DFT results

formula  theory  shortest distance to an W atom at the transition state of the lowest-barrier hop [Å]  h_TS of the easiest hop (zero at the clean surface's outermost atom) [Å]  Bader charge at the saddle point of the lowest-barrier hop [e]  abs(μ_spin) on the adatom (Hirshfeld, easiest-hop saddle) [μ_B]
isolated Au adatom on W(110)  r²SCAN+rVV10  2.62  2.22  -0.50  0.00